First-principles data

When Fe4MnTi (F-43m) is calculated with DFT (r2SCAN), the maximum local moment m_max is 3.64 μB, the saturation magnetisation μ_0M_s is 1.71 T, the modulus of the electron spin polarization P(EF) is 69 % and the magnetic energy difference ΔE = E_other − EFM (lowest-energy other order) is 137 meV per magnetic atom. We ran diffusion Monte Carlo on cohesion (with LDA's fixed nodes, against r²SCAN) on B2N2Se (P1) and found that its DMC correction to E_coh is -0.04 eV per atom. When Ga6Mn2P (P3m1) is calculated with DFT (r2SCAN), the average volume per atom is 18 Å³ per atom. When Nb2FeO7 (P2/c) is calculated with r²SCAN+U+rVV10, the total magnetic moment per atom is 0.0 μB/atom. We ran r²SCAN+U on FeLi2O3 (C2/m) and found that its D_calc is 3.80 g cm⁻³ and its formation energy ΔEcp relative to the most competing phases is 1 meV atom⁻¹. When Bi2PdMg (Cmcm) is calculated with r²SCAN+rVV10, the D_calc is 9.44 g cm⁻³, the formation energy ΔEcp relative to the most competing phases is 181 meV atom⁻¹, the E_coh per atom is 3.02 eV per atom and the DOS(EF) is 0.36 per eV per atom. We ran DFT (r2SCAN) on Cu4BaN2 (C2/m) and found that its average volume per atom is 14 Å³ per atom. When BaAgCl4 (Cmc21) is calculated with hybrid DFT (HSE06), the computed E_gap is 0.0 eV. We ran r²SCAN+rVV10 on PNO5 (Cc) and found that its formation energy is -1.1 eV per atom. When NaCl-type strontium selenide (non-spin-polarized) is calculated with DFT (r2SCAN), the computed direct gap Eg^dir is 3.25 eV. Experimentally, SrSe (NaCl structure, Fm-3m) has a smallest direct gap of 4.47 eV (2 K, at X). When AuSb4P5 (P2) is calculated with r²SCAN+rVV10, the computed E_gap is 0.0 eV. We ran r²SCAN+rVV10 on Nb2TaTe5 (C2/m) and found that its average volume per atom is 27 Å³ per atom.